Computed values

formula & symmetry & case & functional & remark & result \\
\hline
insertion channel of the gas-phase SiHCl + WCl5 reaction leading to W(SiHCl2)Cl4 & - & - & ωB97M-V//ωB97X-D3(BJ) & this method missed its lab check on transition metals' reaction enthalpies; strong spin-orbit coupling is left out; the bond is only partly broken in the product & enthalpy of reaction at 298 K -213.7 kJ/mol; ΔG_rxn (100 °C, 1 bar) -151.7 kJ/mol; ΔG_rxn (200 °C, 1 bar) -134.9 kJ/mol; ΔG_rxn (300 °C, 1 bar) -118.2 kJ/mol; ΔG_rxn (400 °C, 1 bar) -101.6 kJ/mol \\
bare Pt(111) & - & C atom (bonded to 3 H and C) of intact adsorbed acetic acid, coverage 0.94 per nm² & RPBE ΔSCF on r2SCAN+rVV10 geometries & not checked against measurements; the hole is probably overscreened in this small cell; a charge-transfer final state, so the main line may lie higher & EB(C 1s) + Φ(adsorbate-free surface) − EB(C 1s, C bonded to 3 H and C in AcOH gas) -0.36 eV \\
bare Ge(100), with buckled dimers (p(2×2)) & - & reaction SiCl3* → SiCl2* + Cl* (further dissociation; following Si2Cl6 → SiCl3* + SiCl3*; the grafted Si is bonded to one Ge of the surface; SiCl3 = trichlorosilyl), 1.28 nm² cell & transition-state theory on RPBE//r2SCAN+rVV10 & not checked against measurements; the saddle may be that of another motion & log10 of k in 1/s for the activated step at a temperature of 100 °C -0.9; log10 of k in 1/s for the activated step at a temperature of 200 °C 2.1; log10 of k in 1/s for the activated step at a temperature of 300 °C 4.1; log10 of k in 1/s for the activated step at a temperature of 400 °C 5.5 \\
amorphous oxide of In and Ga in the atomic ratio 1:5 & - & H atom (neighbours Ga at 1.77 Å (which has 3 O), In at 1.86 Å (5 O); nearest O at 2.51 and 2.54 Å) at an O vacancy holding one H (charge -1; as H on metal; the missing O was bonded to 1 In and 2 Ga; nearest metals Ga at 1.3 Å, Ga at 2.0 Å, In at 2.2 Å, Ga at 3.5 Å and Ga at 3.6 Å) & HSE06 on r2SCAN geometries & such values missed their lab check, which had only other elements; a learned potential made the glass; metals trap two of the electrons, and in HSE06 such forms are almost never as stable as charge +1 & ²H quadrupole coupling constant C_Q 0.056 MHz; electric-field-gradient (EFG) asymmetry η 0.41 \\
amorphous oxide of In and Ga in the atomic ratio 2:1 & - & In atom (neighbours O at 2.12, 2.14, 2.17, 2.23, 2.23 and 2.43 Å; nearest metal Ga at 3.13 Å; 4.7 Å from the defect) at an O vacancy (charge +1; the missing O was bonded to 2 In and 1 Ga; nearest metals Ga at 1.8 Å, In at 2.1 Å, In at 2.3 Å, In at 3.2 Å and Ga at 3.3 Å) & HSE06 on r2SCAN geometries & not checked against measurements; a learned potential made the glass; the structure isn't a minimum in HSE06; it may ionize in a larger cell; this method's Ga and In couplings were 30 to 70% too small in two measured radicals; the isotropic part lacks core polarization; this form is never the stable one in HSE06 & ¹¹⁵In hyperfine tensor average (Axx + Ayy + Azz)/3 153 MHz; principal hyperfine parameter Aii of ¹¹⁵In (smallest in magnitude) 150 MHz; second-strongest principal hyperfine coupling to the indium-115 nucleus 151 MHz; ¹¹⁵In hyperfine coupling tensor principal component (largest in magnitude) 156 MHz \\
amorphous oxide of In and Zn in the atomic ratio 1:2 & - & O atom (bonded to 1 In and 3 Zn; 3.18 Å from the defect) at an O vacancy (charge +2; the missing O was bonded to 2 In and 1 Zn; nearest metals In at 2.1 Å, Zn at 2.2 Å, In at 2.3 Å, Zn at 2.6 Å and Zn at 3.2 Å) & LAK on r2SCAN geometries & such values missed their lab check; a learned potential made the glass & electric quadrupole coupling constant C_Q of the O-17 nucleus 2.11 MHz \\
A-La2O3 & - & complex of yttrium on the lanthanum site and aluminum on the lanthanum site, charge -1, spin 1/2, about Cs symmetry, nucleus: La with 7 O at 2.41 to 2.94 Å, 3.64 Å from the atom with the most spin, mean of 2 alike & HSE06 & - & local spin population from Voronoi analysis 0.106 electrons; s-projected spin magnetization within the atom's PAW sphere 0.001 electrons; local p-channel spin population (PAW-sphere projection) 0.005 electrons; d-projected spin magnetization within the atom's PAW sphere 0.041 electrons; f-orbital spin population in the atom's PAW sphere 0.010 electrons \\
Hf1 O2 & Pca21, #29 & complex of yttrium on the hafnium site and carbon on the oxygen site, charge 0, spin 1/2, on the O site with 4 Hf at a mean 2.18 Å, about C1 symmetry, nucleus: Hf with 6 O at 2.03 to 2.23 Å and 1 C at 2.21 Å, 2.21 Å from the atom with the most spin & HSE06 & the electron may be partly the host's own & local spin population from Voronoi analysis -0.002 electrons; d-projected spin magnetization within the atom's PAW sphere -0.004 electrons \\
OH⁻/N(CH3)4⁺ etching of the Si-H bond of the SiH(GeH3)2-H cluster (model for SiGe) in water & - & microsolvated by 3 additional H2O, c(preassociated etchant) = 1 mol/L, associative path & ωB97M-V/C-PCM//B3LYP-D4 & this method missed its lab check; in ωB97M-V/SMD it lies below a neighboring minimum, so is no barrier from that side & ΔG(TS3, H transfer) vs. separated reactants at 25 °C 39.7 kJ/mol \\
Si- and Ti-codoped o-ZrO2 (Pca2₁), Si at 3.12% and Ti at 3.12% of the cation sublattice & - & stress-free, one Zr30SiTiO64 SQS, homogeneous ferroelectric reversal, oxygen shifting across the cation planes via the Pbcm phase & r2SCAN+rVV10 & the polar phase is strongly distorted & average anion displacement relative to the cations 0.821 Å; effective charge per anion over the polarisation reversal path -2.02 e \\
one HF molecule on free-standing graphene with a four-atom hole (one C and its three neighbours) & - & - & transition-state theory on RPBE-D3(0) on r2SCAN+rVV10 geometries & not checked against measurements; assumes that the spin changes freely; rough, by a factor of ten or more; no tunnelling & log10(rate/s⁻¹) for single-pore barrier crossing from the gas (p = 1 bar, T = 25 °C) -39.4; log10(rate/s⁻¹) for single-pore barrier crossing from the gas (p = 1 bar, T = 400 °C) -14.7 \\
monoclinic ZrO2 & - & copper on the zirconium site, net spin moment: 0 μB for charge -1, 1 μB for charge -2 & HSE06 & the spin is unsure & total mass-weighted distortion ΔQ (-1/-2) 2.05 amu^½ Å; maximum atomic displacement between charge states -1 and -2 0.16 Å \\